hybrid DFT (HSE06) predicts that AlCoIrZr [F-43m] has a density of states within about 0.2 eV of the Fermi level of 0.207 states/eV per atom, a spin polarisation near the Fermi level of 100 % and a largest spin moment on one atom of 1.614 μB.
v2-sregTM gives zinc blende ZnTe (+1.6% strain along the [111] axis, no transverse cell relaxation) a calculated smallest direct gap of 1.518 eV. In experiments on unstrained ZnTe (F-43m), the band gap is 2.26 eV (298 K).
PET-OMat-S (machine-learned potential) gives LuScV2O8 [I-4] a volume of 11 Å³/atom.
MACE-MPA-0 (machine-learned potential) predicts that Ga₃ZnLa [I-4m2] has an elastic constant C44 of 34.14 GPa, a Poisson's ratio (Hill average) of 0.284, a longitudinal speed of sound in a polycrystal of 4.104 km/s, a transverse speed of sound in a polycrystal of 2.255 km/s and an elastic Debye temperature of 274.8 K.
PET-OMat-S (machine-learned potential) gives ordered Ge₀.₅Si₀.₅TiSb [P-4m2] (remark: without LO-TO splitting) a top optical phonon of 294 cm-1.
MACE-MPA-0 (machine-learned potential) predicts that Ta₈Ge₃C [P422] has an energy of formation of -0.2 eV/atom.
DFT-PBEsol gives Li3InMn4Sn4 [I4mm] a net moment of 0.8 μB/atom.
DFT (LDA) predicts that Zn₂Pd₃Hf [P4/mmm] (lattice fixed to that of NbPd₃Zn₂) has a density of states within about 0.2 eV of the Fermi level of 0.377 states/eV per atom.
DFT (r2SCAN) predicts that ordered In₀.₇₅Ga₀.₂₅As₀.₂₅P₀.₂₅Sb₀.₅ [Cm] (ε_biax = -1.5% in the (001) plane) (remark: without LO-TO splitting) has a top optical phonon of 341 cm-1.
DFT (r2SCAN) predicts that BaTeSe₂ [P4mm] (ε_biax = +1% in the (001) plane) has a volume of 32 Å³/atom.
DFT (r2SCAN) gives ordered Hg₀.₂₅Mg₀.₇₅Se [P-43m] a static permittivity of 9.
DFT (r2SCAN) predicts that NbAlO₄ [I-4m2] has a volume of 11 Å³/atom.
LAK gives AlCuIr₂ [P4/mmm] a density of states within about 0.2 eV of the Fermi level of 0.920 states/eV per atom and a mean Fermi velocity of 3.133 10⁵ m/s.
TASK predicts that Cu₂MgTe₂ [R-3m] has a mean electron mass of 0.35 m_e.
DFT-PBEsol gives Mg4RhCu3 [P4/mmm] a density of states within about 0.2 eV of the Fermi level of 0.427 states/eV per atom.
DFT-PBEsol gives Tl₄As₃Bi [P-43m] an energy of formation of 0.2 eV/atom.